RbMgInCl₆ in P312, in the unit cell of RbMgBiCl₆ / r2SCAN meta-GGA (remark: without LO-TO splitting) / top zone-centre optical mode 273 cm⁻¹
Sc₄NbV₃Si₄ in I-42m / r2SCAN meta-GGA (remark: without LO-TO splitting) / top zone-centre optical mode 374 cm⁻¹
CuAu₂Zn in I-4m2 / MACE-MPA-0 (machine-learned potential) (remark: without LO-TO splitting) / top zone-centre optical mode 146 cm⁻¹
Sc₆InYN₈ in R3m / DFT (PBEsol) (remark: without LO-TO splitting) / top zone-centre optical mode 630 cm⁻¹
ZrAuCuIn in F-43m / BEEF-vdW (remark: without LO-TO splitting) / top zone-centre optical mode 145 cm⁻¹
InGa₄P₄Sb in R3m / PET-MAD-S 1.6 (machine-learned potential) (remark: without LO-TO splitting) / top zone-centre optical mode 381 cm⁻¹
MgLaNi₂P₂ in P-3m1 / DFT (PBEsol) (remark: without LO-TO splitting) / top zone-centre optical mode 326 cm⁻¹
GaAl₃AsSb₃ in Amm2 / rev-vdW-DF2 (remark: without LO-TO splitting) / top zone-centre optical mode 337 cm⁻¹
ZrMo5C6 in P4/mmm / DFT (PBEsol) (remark: without LO-TO splitting) / top zone-centre optical mode 670 cm⁻¹
Sr₂RuGa in R3m, -1.5% isotropic strain within the (0001) plane / DFT (PBEsol) (remark: without LO-TO splitting) / top zone-centre optical mode 270 cm⁻¹
YPdHgGe₂ in I-4m2 / HSE06 hybrid DFT (remark: without LO-TO splitting) / top zone-centre optical mode 289 cm⁻¹
TiSn₃S₃Se₅ in P3m1, uniaxially strained by +1.6% along [1-100] / PET-MAD-S 1.6+D3(BJ) (machine-learned potential) (remark: without LO-TO splitting) / top zone-centre optical mode 336 cm⁻¹